Simulation summary

compound, system, functional, remark, result
regular O atom near the a-Al2O3/a-InGa3Zn2O8 interface, "0.7 Å into the amorphous Al2O3 from interface 1, total charge +1, reaction: O-H → H on another O, sought towards the channel's middle", HISS, one path at one site in one model; the reactants have a lower arrangement; not checked against measurements, forward barrier 0.48 eV; reaction energy (final less initial state) -1.24 eV
a Ge dangling bond (backed by two Ge and one O) near the interface of GeO2 on Ge(001), "0.9 Å into the Ge from interface 1, total charge 0, reaction: Ge• + H2O → Ge-OH + H", LC-ωPBE, "one path at one site in one model; the released atom ends up bonded, not free; an end point may not be fully relaxed; more than one step, with one saddle converged; the path dips below its start; not checked against measurements", forward barrier 1.82 eV
a Si dangling bond (backed by three O) near the interface of SiO2 on Si(001) (model 3), "3.6 Å into the amorphous SiO2 from interface 2, total charge 0, reaction: Si• + HF → Si-F + H", HSE06, "one path at one site in one model; the released atom ends up bonded, not free; more than one step, with one saddle converged; not checked against measurements", forward barrier 1.10 eV
O vacancy near the interface in Hf0.5Zr0.5O2/SiO2/Si(001), "0.1 Å into the amorphous Hf0.5Zr0.5O2 from interface 2, the first interface of SiO2 with Hf0.5Zr0.5O2, total charge +1, reaction: H in the O vacancy → the vacancy + H on a nearby anion", r2SCAN, one path at one site in one model; not checked against measurements, forward barrier 1.86 eV
a Ga dangling bond (backed by two As and one O) near the interface of Al2O3 on cation-terminated In0.5Ga0.5As(001), "0.5 Å into the In0.5Ga0.5As from interface 2, the lower cation-terminated (001) face of In0.5Ga0.5As against Al2O3, total charge 0, reaction: Ga• + HCl → Ga-Cl + H", HISS, "one path at one site in one model; the dangling bond's spin starts on another atom; the released atom ends up bonded, not free; not checked against measurements", forward barrier 0.16 eV
a Si dangling bond (backed by two C and one N) near the interface of nitrided SiO2 on 4H-SiC(11-20), "0.6 Å into the 4H-SiC from interface 1, total charge +1, reaction: Si-H + H on an anion → bare Si + H2", HSE06, one path at one site in one model; this method missed its lab check, forward barrier 2.12 eV; reverse barrier 0.39 eV; reaction energy (final less initial state) 1.72 eV
a regular O atom near the interface of amorphous Al2O3 on amorphous In3GaZn2O8, "3.9 Å into the amorphous In3GaZn2O8 from interface 1, total charge +1, reaction: O-H → H on another O, sought towards the channel's middle", HISS, "one path at one site in one model; may include a change elsewhere in the stack; more than one step, with one saddle converged; not checked against measurements", forward barrier 0.57 eV
ordinary Si–Si bond in the vicinity of the Si(001)/Si4O5N2 interface, "0.1 Å into the amorphous Si4O5N2 from interface 2, total charge 0, reaction: Si-Si + HF → Si-F + H-Si", r2SCAN, one path at one site in one model; the reactants have a lower arrangement; not checked against measurements, forward barrier 1.41 eV; reaction energy (final less initial state) 0.37 eV
O vacancy in the vicinity of the a-InGaZnO4/a-Al2O3 interface, "2.0 Å into the amorphous Al2O3 from interface 2, total charge +2, reaction: H in the O vacancy + H on a nearby anion → the vacancy + H2", r2SCAN, one path at one site in one model; may include a change elsewhere in the stack; an end point may not be fully relaxed; the reactants have a lower arrangement; not checked against measurements, forward barrier 0.21 eV; reaction energy (final less initial state) -0.54 eV
Si DB (SiO2≡Si•) near the SiO2/strained Si0.75Ge0.25(110) interface (Si0.75Ge0.25 lattice-matched to Si), "1.4 Å into the amorphous SiO2 from interface 1, total charge 0, reaction: Si-H → H in one of that atom's back bonds", HSE06, one path at one site in one model; the bonds that change differ from those named; a lower spin state wasn't relaxed; this method missed its lab check, forward barrier 2.75 eV; reverse barrier 1.00 eV
O vacancy near the interface in HfO2/SiO2/Si(001), "0.4 Å into the amorphous SiO2 from interface 3, the second interface of SiO2 with HfO2, total charge +1, reaction: H in the O vacancy → the vacancy + H on a nearby anion", HISS, one path at one site in one model; not checked against measurements, forward barrier 2.23 eV; reverse barrier 1.04 eV; reaction energy (final less initial state) 1.19 eV
an O vacancy near the interface of amorphous SiO2 on amorphous InGaZnO4, "0.1 Å into the amorphous SiO2 from interface 2, total charge 0, reaction: the O vacancy + H2 → 2 H on its cations", r2SCAN+rVV10, one path at one site in one model; not checked against measurements, forward barrier 1.36 eV; reverse barrier 2.25 eV; reaction energy (final less initial state) -0.89 eV
Ge dangling bond backed by two Si and one Ge near the interface of SiO2 on relaxed Si0.25Ge0.75(001), "0.9 Å into the Si0.25Ge0.75 from interface 1, total charge 0, reaction: Ge-H → bare Ge + H in a nearby bond", HISS, one path at one site in one model; the same calculation in HSE06 missed its lab check, forward barrier 2.48 eV
an N vacancy near the interface of Si3N4 on Si(001), "3.7 Å into the amorphous Si3N4 from interface 1, total charge +1, reaction: the N vacancy + H2 → 2 H on its cations", r2SCAN, one path at one site in one model; a route with other bond changes is lower; not checked against measurements, forward barrier 1.85 eV; reverse barrier 2.65 eV
near-interface N dangling bond with three Ga back bonds for Si3N4 on polar-oriented GaN, "0.9 Å into the GaN from interface 2, the N face, (000-1), of GaN against Si3N4, total charge 0, reaction: N• + H2 → N-H + H", HSE06, "one path at one site in one model; the released atom ends up bonded, not free; the start is hardly a minimum; not checked against measurements", forward barrier 0.02 eV; reaction energy (final less initial state) -1.17 eV
regular Si-O bond near the interface of orthorhombic Hf0.5Zr0.5O2(100) on amorphous SiO2, "0.6 Å into the amorphous SiO2 from interface 1, total charge 0, reaction: among the atoms of Si-O + H2O, a step that breaks Hf-O, Hf-O and O-H and forms Hf-O and O-H", HISS, one path at one site in one model; a more direct path may be much lower; not checked against measurements, forward barrier 1.93 eV; reverse barrier 0.41 eV
regular Al-O bond near the interface of Al2O3 on Al0.25Ga0.75N(0001), "1.6 Å into the amorphous Al2O3 from interface 1, the Ga face, (0001), of Al0.25Ga0.75N against Al2O3, total charge 0, reaction: among the atoms of Al-O + HF, a step that breaks O-Al, Al-F, O-H and Al-F and forms O-H, O-Al, Al-F and Al-F", r2SCAN, one path at one site in one model; a more direct path may be much lower; not checked against measurements, forward barrier 2.48 eV; reverse barrier 0.32 eV
near-interface N-Ga3 dangling bond for Al2O3 on GaN(0001), "1.1 Å into the GaN from interface 2, the N face, (000-1), of GaN against Al2O3, total charge +1, reaction: among the atoms of N-H + H on an anion, a step that breaks N-H and O-H and forms N-H, Al-O and O-H", r2SCAN, one path at one site in one model; a more direct path may be much lower; the reactants have a lower arrangement; not checked against measurements, forward barrier 0.85 eV
normal Al-O bond near the interface of a-HfO2 on a-Al2O3, "0.3 Å into the amorphous Al2O3 from interface 2, total charge 0, reaction: Al-O + H2O → Al-OH + H-O", RPBE, one path at one site in one model; not checked against measurements, forward barrier 1.06 eV; reverse barrier 0.10 eV; reaction energy (final less initial state) 0.96 eV
Si dangling bond back-bonded to three N atoms near the interface of Si3N4 on the polar faces of Al0.25Ga0.75N, "5.1 Å into the amorphous Si3N4 from interface 2, the N face, (000-1), of Al0.25Ga0.75N against Si3N4, total charge 0, reaction: Si-H + HF → Si-F + H2", RPBE, one path at one site in one model; not checked against measurements, forward barrier 1.57 eV; reverse barrier 0.59 eV; reaction energy (final less initial state) 0.98 eV
regular O atom near the a-HfO2/a-InGaZn4O7 interface, "5.5 Å into the amorphous HfO2 from interface 2, total charge +1, reaction: among the atoms of O-H, a step that breaks O-H, O-Hf, Hf-H and Hf-O and forms Ga-O, O-Hf, O-Hf, Hf-O, Hf-O, Hf-O and O-H", HSE06, one path at one site in one model; a more direct path may be much lower; an end point may not be fully relaxed; not checked against measurements, forward barrier 0.23 eV; reverse barrier 1.58 eV
"Si dangling bond (backed by one Ge, one O and one Si) near the interface of HfO2/SiO2 on Si0.75Ge0.25(001) strained to Si", "0.6 Å into the Si0.75Ge0.25 from interface 1, the upper (001) face of Si0.75Ge0.25 against SiO2, total charge 0, reaction: Si-H + H′2 → Si-H′ + HH′", RPBE, "one path at one site in one model; more than one step, with one saddle converged; the same calculation in HSE06 missed its lab check", forward barrier 1.73 eV; reverse barrier 2.02 eV
normal Hf-O bond near the interface of a-HfO2 on a-In2O3, "2.0 Å into the amorphous HfO2 from interface 1, total charge 0, reaction: Hf-O + H2O → Hf-OH + H-O", r2SCAN, one path at one site in one model; the bonds that change differ from those named; may include a change elsewhere in the stack; not checked against measurements, forward barrier 1.32 eV; reverse barrier 1.36 eV; reaction energy (final less initial state) -0.05 eV
normal Zn-O bond near the interface of a-HfO2 on a-In3GaZn2O8, "0.4 Å into the amorphous HfO2 from interface 2, total charge 0, reaction: Zn-O + H2 → Zn-H + H-O", RPBE, one path at one site in one model; the bonds that change differ from those named; not checked against measurements, forward barrier 0.75 eV; reverse barrier 0.66 eV; reaction energy (final less initial state) 0.08 eV